1. Ge3SiO8 (C2/m), +1% uniaxial strain along [001]: DFT (r2SCAN) maximum first-shell Ge–neighbour separation r_max 1.922 Å, average Poisson strain -0.313 %
2. orthorhombic ordered YAlGe0.75Si0.25 (Amm2, orthorhombic): DFT (PBEsol) maximum first-shell Ge–neighbour separation r_max 3.048 Å
3. W2GeSi3 (Cm), -1.2% biaxial strain in the (001) plane: DFT (PBE) maximum first-shell Ge–neighbour separation r_max 2.686 Å, lattice strain perpendicular to the (001) planes 0.604 %
4. Ge3Si3N8 (C2), +2.4% uniaxial strain along [100]: DFT (PBE) maximum first-shell Ge–neighbour separation r_max 1.886 Å, average Poisson strain -0.567 %
5. Si3GeSn2 (Imm2), +1.6% uniaxial strain along [001]: DFT (r2SCAN) maximum first-shell Ge–neighbour separation r_max 2.613 Å
6. monoclinic ordered TiSi0.75Ge0.25 (P2/m, monoclinic), -1.6% [001] uniaxial strain: DFT (PBEsol) maximum first-shell Ge–neighbour separation r_max 2.960 Å, average Poisson strain 0.625 %
7. monoclinic GeNiPdSi (Pm, monoclinic), +2.4% [100] uniaxial strain: DFT (PBEsol) maximum first-shell Ge–neighbour separation r_max 2.793 Å, average Poisson strain -1.180 %
8. monoclinic GeIrPtSi (Pm, monoclinic), (010) in-plane biaxial strain of +0.5%: DFT (PBE) maximum first-shell Ge–neighbour separation r_max 2.955 Å, lattice strain perpendicular to the (010) planes -0.512 %
9. orthorhombic ordered NiGe0.5Si0.5 (Pmn2_1, orthorhombic), -2% [100] uniaxial strain: DFT (PBE) maximum first-shell Ge–neighbour separation r_max 2.762 Å, average Poisson strain 0.885 %
10. orthorhombic AsGePZn (I2_12_12_1, orthorhombic), +2% [010] uniaxial strain: DFT (PBE) maximum first-shell Ge–neighbour separation r_max 2.466 Å, average Poisson strain -0.592 %
11. orthorhombic GeHf2O6 (C222, orthorhombic): DFT (PBE) maximum first-shell Ge–neighbour separation r_max 1.768 Å
12. monoclinic ordered Ge0.375Si0.625 (Pm, monoclinic), -0.8% [100] uniaxial strain: DFT (PBE) maximum first-shell Ge–neighbour separation r_max 2.487 Å, average Poisson strain 0.140 %
13. orthorhombic ordered Sn0.5Ge0.25Si0.25O2 (Cmm2, orthorhombic), (010) in-plane biaxial strain of -1.5%: DFT (PBE) maximum first-shell Ge–neighbour separation r_max 1.954 Å, lattice strain perpendicular to the (010) planes 0.553 %
14. orthorhombic ordered Sn0.3Ge0.3Si0.4 (Imm2, orthorhombic), (001) in-plane biaxial strain of +1.5%: DFT (PBE) maximum first-shell Ge–neighbour separation r_max 2.653 Å, lattice strain perpendicular to the (001) planes -1.237 %
15. SnGe3S4 (Pm), +0.5% uniaxial strain along [100]: DFT (PBEsol) maximum first-shell Ge–neighbour separation r_max 3.025 Å, average Poisson strain -0.121 %
16. SiGeN2O (Cc), +2% uniaxial strain along [100]: DFT (PBE) maximum first-shell Ge–neighbour separation r_max 1.850 Å, average Poisson strain -0.429 %